Simulation summary

According to DFT (r2SCAN), Hg2Ta7C6 in P-3m1, trigonal has a crystal density of 14.85 g/cm³, an energy above the convex hull of competing phases of 71 meV per atom, a cohesive energy per atom of 7.37 eV per atom and a Fermi-level density of states of 0.35 per eV per atom. At the DFT (r2SCAN) level, AlSr2LiSb2Se in P2/m, monoclinic shows a calculated direct band gap of 0.88 eV. According to hybrid DFT (HSE06), Rb5Ce2GdS8 in C2/m has a calculated band-gap energy of 2.32 eV. At the r²SCAN+U level, a neutral O vacancy in Sn8W8O33 in P1 shows a ΔM_tot per vacancy of 2 μB. At the DFT (r2SCAN) level, Cu2CaO4 in Ibam, orthorhombic shows a mean atomic volume of 12.3 Å^3/atom. At the the study of doping limits (r²SCAN, against HSE06's band edges) level, PtK2S in Cmcm, orthorhombic shows an E_pin(p-type) − E_VBM of -2.68 eV and a depth of the n-type pinning level below the bottom of the conduction band of 1.22 eV. At the DFT (r2SCAN) level, perovskite sodium uranate(V) shows an E_f of -3.14 eV per atom. Experiment gives NaUO3 (Pnma) a formation enthalpy of -360 kcal/mol, or -3.12 eV/atom (298 K). According to hybrid DFT (HSE06), RuP in Pnma has a calculated band-gap energy of 0.00 eV. At the DFT (r2SCAN) level, a neutral V_O center in Be3LiNaO4 in P-1, triclinic shows a ΔM_tot per vacancy of 0.00 μB. At the r²SCAN+rVV10 level, a (10-11)-oriented surface of Mg7TeI12 in R-3, rhombohedral shows a surface energy γ of 0.23 J/m^2. At the DFT (r2SCAN) level, Sn3Cu2Ni in Cmmm, orthorhombic shows an E_f of 0.02 eV per atom. At the r²SCAN+U+rVV10 level, Cu2Si2O5 in Ccc2 shows an energy above the convex hull of competing phases of 95 meV per atom.